Computed values

crystal	space group	theory	theoretical energy band gap [eV]
AlVSeS3	P21, No. 4	r2SCAN+rVV10	0.8